Compound	Symmetry	Method	Average Ag-site bond length (2 nearest neighbors) [Å]
BaAgN	#15	r2SCAN	2.109
FrAgCu2S2	C2/m	PBEsol	2.379